Computed values

Calculations on Ti at the coincidence interface of Mo(110) with Ti(0001) (energetically most stable site, one solute per 1.05 nm², matched 15:14 in surface cells, 0.4° rotated, Ti at 1.4% and -0.6% strain) with r2SCAN (remark: an idealized interface, with no sites tried inside the Ti; the partner has distorted; a lower, rearranged form isn't counted) yield a nearest Mo neighbor distance of the Ti solute of 2.71 Å, a q_Bader of the Ti solute of 1.19 e, a m_Hirshfeld of the Ti solute of 0.00 μB and a Voronoi volume of the Ti solute of 15.7 Å3.